{"compound": "amorphous phase of InGaZnO₄ (270 K/ps quench)", "system": "O atom (bonded to 1 In, 1 Ga and 2 Zn; 3.85 Å from the defect) at interstitial H (charge -1; as H on metal; nearest metals Zn at 1.7 Å, In at 1.9 Å, Zn at 2.6 Å, Ga at 2.8 Å and Ga at 3.0 Å)", "method": "HSE06 on r2SCAN geometries", "remark": "such values missed their lab check; a learned potential made the glass; usually not the lowest form at this charge", "¹⁷O quadrupole coupling C_Q (eQV_zz/h) [MHz]": 4.39}